Compound, System, Theory, Remark, Result
SiO2 in non-crystalline form, "reaction Si-O + NH3 → Si-NH2 + H-O of one molecule with one Si-O bond, at one 1.61 Å bond picked as typical, with the attacked Si bonded to 4 O, and the leaving O to 2 Si at an angle of 158° to the bond", r2SCAN+rVV10, "barely checked against measurements; a learned potential made the glass; other bonds change too; probably about 0.2 eV too low, to judge by coupled cluster on molecules; includes the molecule's move from another atom, where it may react more easily", activation energy relative to the molecule's lowest-energy state next to the bond 2.34 eV
Si0.5Ge0.5(100)-(2×1):Cl (1 Cl per dimer atom), "reaction Cl* + SiHCl3 → H* + SiCl4, 1.22 nm² cell", rev-vdW-DF2//r2SCAN+rVV10, r2SCAN+rVV10 missed its lab check on barriers; one random arrangement of the alloy, "ETS − EIS, with the adsorbed state as initial state (IS) 1.66 eV; transition-state level, with the zero of energy at the separated reactants 1.41 eV"
hydroxylated monoclinic HfO2(-111) with 2.3 terminal and 2.3 bridging OH/nm², "reaction O-H* + Sn(NMe2)4 → O-Sn(NMe2)3* + HNMe2 (first ligand exchange), 1.31 nm² cell", HSE06-D3(BJ)//r2SCAN+rVV10, r2SCAN+rVV10 missed its lab check on barriers, "surface reaction barrier from the adsorbed reactant, E_act 0.09 eV; ΔE‡ measured from the infinitely separated reactants -2.25 eV; activation energy of the reverse reaction starting from the adsorbed products 0.93 eV; maximum uphill energy along the full pathway through desorption, from any state to any later one 0.65 eV"
4H-SiC(000-1) slab with the remaining surface sites capped by H atoms, "reaction H(g) + CH3* → CH4(g) (abstraction by a radical) at a surface C atom, a neighbouring C bears H, 0.98 nm² cell", rev-vdW-DF2//r2SCAN+rVV10, r2SCAN+rVV10 missed its lab check on barriers, "E(TS) − E(adsorbed reactants) 0.88 eV; energy of the activated complex with the isolated reactants taken as zero 0.86 eV; Ea,rev (from adsorbed products) 2.01 eV; maximum rise in energy from any state to a later one on the full reaction and desorption profile 0.88 eV"
Cl-covered Si(111), "reaction GeH4(g) + Cl* → H* + GeH3Cl(g) (exchange with a surface group; the two bonds swap partners) at a surface Si atom, 1.15 nm² cell", HSE06-D3(BJ)//r2SCAN+rVV10 with a CCSD(T) cluster correction, not checked against measurements, "surface reaction barrier from the adsorbed reactant, E_act 2.43 eV; ΔE‡ measured from the infinitely separated reactants 2.25 eV; activation energy of the reverse reaction starting from the adsorbed products 2.31 eV; maximum uphill energy along the full pathway through desorption, from any state to any later one 2.43 eV"
OH-terminated a-WO3 (4.1 OH/nm²) as a model for tungsten native oxide, "reaction pyridine → C5H4N* + H* (by C-H scission), 1.46 nm² cell", rev-vdW-DF2//r2SCAN+rVV10, r2SCAN+rVV10 missed its lab check on barriers; a lower path may exist; one patch of a glass that a learned potential made, "ETS − EIS, with the adsorbed state as initial state (IS) 2.58 eV; transition-state level, with the zero of energy at the separated reactants 1.48 eV"
bare W(110), "reaction Hf(OtBu)4 → C16H35HfO4* + H* (by C-H scission; Hf(OtBu)4 = tetrakis(tert-butoxo)hafnium) at a full inhibitor layer of acetylacetone (enol) (bound by Hacac → C5H7O2* + ½ H2; 2.7 per nm²), less one molecule per cell,, 1.48 nm² cell", optB88-vdW//r2SCAN+rVV10, not checked against measurements; its electronic state is in doubt, "ETS − EIS, with the adsorbed state as initial state (IS) 0.76 eV"
amorphous Al2O3 with 7.2 OH/nm², "reaction O-H* + MoOCl4 → O-MoOCl3* + HCl, 1.11 nm² cell", HSE06-D3(BJ)//r2SCAN+rVV10, r2SCAN+rVV10 missed its lab check on barriers; includes a surface proton's move; one patch of a glass that a learned potential made; other bonds change too; the slab has a lower form, "ETS − EIS, with the adsorbed state as initial state (IS) 0.36 eV"
MgO(100) at zero adsorbate coverage, "ligand transfer O* + NbF5 → O-NbF4* + F*, which hands F to a top Mg atom (originally bonded to 5 O), 1.41 nm² cell", HSE06-D3(BJ)//r2SCAN+rVV10, not checked against measurements; a higher saddle may lie on the way; a lower path may exist; the saddle may be that of another motion, "forward activation barrier starting from the adsorbed reactant 2.70 eV; relative energy of the transition state, with the separated reactants as zero -0.61 eV; Ea,rev 0.08 eV"
pristine Mo(110) surface, "etch step NF3(g) → F (on 3 Mo) + NF2 (on 1 Mo) (NF3 breaking its N-F bond), 1.12 nm² cell", RPBE//r2SCAN+rVV10, not checked against measurements, "forward activation barrier starting from the adsorbed reactant -0.01 eV; relative energy of the transition state, with the separated reactants as zero 0.18 eV; Ea,rev 3.53 eV; effective barrier, defined as the largest rise from any state to a later state 0.19 eV"
clean (100)-oriented TiN surface, "reaction [C2H3O2]* + Ru(PhEt)(Et-chd) → [C2H3O2]Ru(PhEt)* + Et-chd (Ru(PhEt)(Et-chd) = (1-ethyl-1,4-cyclohexadiene)(ethylbenzene)ruthenium) at a full inhibitor layer of acetic acid (bound by AcOH → C2H3O2* + ½ H2; 5.6 per nm²), 1.78 nm² cell", optB88-vdW//r2SCAN+rVV10, "not checked against measurements; from a constrained structure, not a true saddle; its electronic state is in doubt", "ETS − EIS, with the adsorbed state as initial state (IS) 5.14 eV"
Ge(111) with a single hydrogen atom chemisorbed on each first-layer germanium atom, "etch step (*Ge)3GeH + H2O(g) + H2O(g) → (*Ge)2GeH(OH) + *GeH + H2O(g) (H2O breaking the Ge-Ge back bond, with a second H2O as the proton's relay), 1.25 nm² cell", HSE06-D3(BJ)//r2SCAN+rVV10, r2SCAN+rVV10 missed its lab check on barriers, "E(TS) − E(adsorbed reactants) 2.75 eV; transition-state energy minus the sum of the isolated reactant energies 2.27 eV; reverse barrier height measured from the adsorbed product state 1.50 eV; largest forward energy span between any two states of the reaction profile, including desorption 2.75 eV"
clean β2(2×4) reconstruction of GaAs(001), "reaction GaCl3(g) → GaCl2* + Cl* (dissociative adsorption) at the two atoms of one dimer (bare As and bare As), the dimer is a top one, 2.55 nm² cell", rev-vdW-DF2//r2SCAN+rVV10, r2SCAN+rVV10 missed its lab check on barriers, "surface reaction barrier from the adsorbed reactant, E_act 2.12 eV; ΔE‡ measured from the infinitely separated reactants 0.70 eV; reverse reaction barrier 1.41 eV"
Si3N4 in non-crystalline form, "reaction Si-N + NH3 → Si-NH2 + H-N of one molecule with one Si-N bond, at one 1.74 Å bond picked as typical, with the attacked Si bonded to 4 N, and the leaving N to 3 Si at angles of 118° and 124° to the bond", r2SCAN on r2SCAN+rVV10 geometries, "barely checked against measurements; a learned potential made the glass; other bonds change too; probably about 0.2 eV too low, to judge by coupled cluster on molecules; the highest of 2 saddles; includes the molecule's move from another atom, where it may react more easily; the attacked bond doesn't fully break; a higher saddle may lie on the way", activation energy relative to the molecule's lowest-energy state next to the bond 1.42 eV
adsorbate-free Si(001)-(2×1) strained biaxially by +3.0% in the surface plane, "reaction P (adatom) + Si (top layer) → P (top layer) + Si (adatom) (an adatom's exchange into the top layer), 2.51 nm² cell", r2SCAN+rVV10, not checked against measurements; a bare dimer is flat rather than buckled in some state; a structure isn't fully relaxed; its electronic state is in doubt; on this stretched face a flat dimer may be lower, barrier height 1.10 eV; reverse reaction barrier 1.40 eV
pristine Ru(0001), "reaction C2H3O2* + NH3 → AcOH + NH2* at a full inhibitor layer of acetic acid (bound by AcOH → C2H3O2* + ½ H2; 7.6 per nm²), 1.57 nm² cell", r2SCAN+rVV10, this method missed its lab check on layers' densities and losses; includes a rearrangement of the surface, "ETS − EIS, with the adsorbed state as initial state (IS) 1.50 eV"
clean (10-10)-oriented GaN surface, "reaction Ge (adatom) + Ga (top layer) → Ge (top layer) + Ga (adatom) (an adatom's exchange into the top layer), 1.32 nm² cell", rev-vdW-DF2//r2SCAN+rVV10, not checked against measurements, barrier height 1.07 eV; reverse reaction barrier 1.70 eV
hydroxylated β-Ga2O3(010) with 5.8 terminal and 5.8 bridging OH/nm², "reaction O-GaEt2* + H2O → O-GaEt(OH)* + C2H6 (co-reactant's ligand exchange; following O-H* + GaEt3 → O-GaEt2* + C2H6; the grafted Ga is bonded to one O and one OH of the surface), 1.37 nm² cell", rev-vdW-DF2//r2SCAN+rVV10, r2SCAN+rVV10 missed its lab check on barriers; a higher saddle may lie on the way; a lower path may exist; the barrier may be largely the molecule's release from another site, "surface reaction barrier from the adsorbed reactant, E_act 1.35 eV; ΔE‡ measured from the infinitely separated reactants 0.63 eV; activation energy of the reverse reaction starting from the adsorbed products 1.85 eV"
"AlN(0001), with NH2 on three in four of the top Al atoms and NH3 on the rest", "reaction N-H* + MoF6 → N-MoF5* + HF, 1.00 nm² cell", rev-vdW-DF2//r2SCAN+rVV10, "r2SCAN+rVV10 missed its lab check on barriers; a lower path may exist; a proton moves first, over the path's highest saddle; includes a surface proton's move; other bonds change too; the polar slab has an unscreened field", "ETS − EIS, with the adsorbed state as initial state (IS) 0.42 eV"
"amorphous Si2N2O (1.7 NH2/nm², 3.4 OH/nm², 3.4 NH/nm²)", "reaction O-H* + PH2(tBu) → O-PH(tBu)* + H2 (PH2(tBu) = (tert-butyl)phosphine), 1.18 nm² cell", rev-vdW-DF2//r2SCAN+rVV10, r2SCAN+rVV10 missed its lab check on barriers; its edge-sharing tetrahedra may be unusually reactive; one patch of a glass that a learned potential made; the slab has a lower form, "ETS − EIS, with the adsorbed state as initial state (IS) 2.38 eV; transition-state level, with the zero of energy at the separated reactants 1.90 eV"
amorphous TiO2 with 4.1 OH per nm², "reaction O-H* + MoOCl4 → O-MoOCl3* + HCl, 1.46 nm² cell", ωB97M-V//r2SCAN+rVV10, r2SCAN+rVV10 missed its lab check on barriers; a lower path may exist; one patch of a glass that a learned potential made, "ETS − EIS, with the adsorbed state as initial state (IS) 0.77 eV; transition-state level, with the zero of energy at the separated reactants -0.51 eV"